Computed values

| formula | space group | case | theory | result | experiment |
|---|---|---|---|---|---|
| rhombohedral ZnGaPS | R3m, #160 | - | HSE | HSE06 conduction-band complexity factor 3.2; HSE06 conduction-band effective mass in the light-mass direction 0.27 mₑ; HSE06 conduction-band effective mass in the heavy-mass direction 0.44 mₑ; smallest HSE06-calculated vertical energy difference between the electron band and the next band near the CB edge 0.23 eV; assured Nv*K* for electrons (HSE06) 1.9; assured conduction-band density of states effective mass at the HSE06 level 0.46 mₑ | - |
| trigonal La3BiSe2 | P-3m1, #164 | - | r²SCAN | elastic shear modulus 34 GPa; Young's modulus of elasticity 87 GPa | - |
| monoclinic Mg2HgTe3 | Cc, #9 | - | HSEsol | net magnetic moment μ 0.00 μ_B/atom | - |
| rhombohedral CeNi(BO3)2 | R-3, #148 | - | Boltzmann equation in r2SCAN+U | off-diagonal share of the phonon thermal conductivity at 300 K in an r2SCAN+U BTE calculation 6.04 %; mean phonon Γ/ω at 300 K (r2SCAN+U BTE) 2.35 % | - |
| MnSb4O12 | P2 | - | r2SCAN+U | calculated E_gap 1.09 eV | - |
| foordite SnNb2O6 | - | - | r2SCANh, of the electrons alone, at long wavelengths | refractive index anisotropy (Δn) 0.255; refractive index n 2.412 | - |
| orthorhombic Y3Rh (011) surface | Pnma, #62 | - | r²SCAN | WF 2.99 eV | - |
| quadruple perovskite DyCu3Mn4O12 | - | - | r²SCAN | elastic shear modulus 115 GPa; Young's modulus of elasticity 297 GPa | - |
| orthorhombic MgNi5B2 (001) surface | Immm, #71 | non-spin-polarized | r²SCAN | γ_surf 2.11 J/m^2 | - |
| tetragonal ordered Hf0.5Ti0.5Ir3 | P4/mmm, #123 | - | r²SCAN | net transport spin polarization along the majority-spin direction 0.00 %; smallest principal plasma frequency 5.34 eV; max. eigenvalue of the ωp tensor 5.69 eV; ρλ product 8.7 10⁻¹⁶ Ω m²; best-axis resistivity scaling figure of merit ρ0 × λ 8.4 10⁻¹⁶ Ω m²; resistivity times electron mean free path along the axis where the product is largest 9.4 10⁻¹⁶ Ω m² | - |
| monoclinic Ca2UO5 | C2/c, #15 | - | r²SCAN | density 5.43 g/cc; energy above the convex hull of competing phases 33 meV/atom; cohesive energy Ec 6.39 eV/atom | Ca2UO5 (P21/c): density 5.55 g/cm³ (294.65 K) |
| antifluorite Mg2Ge | - | - | perturbation theory (r2SCAN) | AMSET input high-frequency relative permittivity 12.9 | - |